| formula | space group | system | method | result |
|---|---|---|---|---|
| hexagonal NiIrV | No. 194 | - | HSE06 hybrid DFT | density of states N(E) averaged over approximately E_F ± 0.2 eV 0.356 states/eV per atom; arithmetic mean of the Voigt and Reuss shear moduli 120.2 GPa; E_Hill 317.6 GPa; elastic constant C11 479.9 GPa; elastic constant C12 258.9 GPa; elastic constant C13 145.2 GPa |
| MgZr2Au | P4mm | on the lattice of MgZr2Rh | MS-B86bl | density of states N(E) averaged over approximately E_F ± 0.2 eV 0.497 states/eV per atom; average v_F 4.156 10⁵ m/s |
| orthorhombic Lu3GeSe2 | No. 71 | in the unit cell of Sc3GeSe2 | HSE06 hybrid DFT | density of states N(E) averaged over approximately E_F ± 0.2 eV 0.188 states/eV per atom |
| triclinic Zr2Hf4Mg3 | No. 2 | under 4 GPa | r2SCAN meta-GGA | density of states N(E) averaged over approximately E_F ± 0.2 eV 0.489 states/eV per atom |
| monoclinic MoWTaZr | No. 6 | - | r2SCAN meta-GGA | density of states N(E) averaged over approximately E_F ± 0.2 eV 0.963 states/eV per atom; average v_F 4.410 10⁵ m/s; free-carrier plasma energy averaged over all directions 6.199 eV; orientation-averaged ρλ product 7.255 10⁻¹⁶ Ω m² |
| orthorhombic RuTi5 | No. 65 | uniaxial strain ε = +1% along [100] | DFT (PBEsol) | density of states N(E) averaged over approximately E_F ± 0.2 eV 1.274 states/eV per atom; strain energy 0.841 meV atom⁻¹; axial stress under uniaxial loading (tensile positive) 1.743 GPa |
| ZnAlB4 | P6/mmm | on the lattice of MgAlB4 | HSE06 hybrid DFT | density of states N(E) averaged over approximately E_F ± 0.2 eV 0.101 states/eV per atom |
| hexagonal Sn5Sr | No. 191 | - | HSE06 hybrid DFT | density of states N(E) averaged over approximately E_F ± 0.2 eV 0.393 states/eV per atom |
| cubic GaZr6Sb | No. 200 | in the unit cell of Ta6GaSb | mBEEF | density of states N(E) averaged over approximately E_F ± 0.2 eV 1.143 states/eV per atom |
| trigonal Cu2Ni | No. 164 | - | SG4 | density of states N(E) averaged over approximately E_F ± 0.2 eV 0.599 states/eV per atom; average v_F 4.685 10⁵ m/s; free-carrier plasma energy averaged over all directions 5.981 eV; unscreened plasma energy in the basal plane 6.134 eV; c-axis Drude plasma frequency 5.662 eV; orientation-averaged ρλ product 7.181 10⁻¹⁶ Ω m² |
| cubic ZnCuTiMg | No. 216 | +1% (110) biaxial strain | HSE06 hybrid DFT | density of states N(E) averaged over approximately E_F ± 0.2 eV 0.420 states/eV per atom; average v_F 5.474 10⁵ m/s; strain energy 1.855 meV atom⁻¹; mean in-plane normal stress in the tension-positive convention 1.939 GPa |
| tetragonal PtSiP2 | No. 115 | in the unit cell of NiSiP2 | revTPSS | density of states N(E) averaged over approximately E_F ± 0.2 eV 0.263 states/eV per atom; average v_F 6.231 10⁵ m/s |